DFT results

Ca3Ta2N4 [P-3m1] | GGA-PBEsol | bulk modulus K: 126 GPa
L12 HfAl3 [Pm-3m] | r²SCAN | bulk modulus K: 113 GPa